Simulation summary

Compound & Space group & Functional & Remark & Highest zone-center phonon frequency [cm⁻¹] \\
\hline
MgAgCd$_2$Te$_4$ (magnesium silver cadmium telluride) & Ama2 & PBEsol & without LO-TO splitting & 244 \\
NbTaGe & P4/nmm & PET-OMat-S (machine-learned potential) & without LO-TO splitting & 247 \\